| formula | symmetry | theory | theoretical least direct gap [eV] |
|---|---|---|---|
| orthorhombic Bi3GeVMoO12 | No. 43 | HSE06 | 3.97 |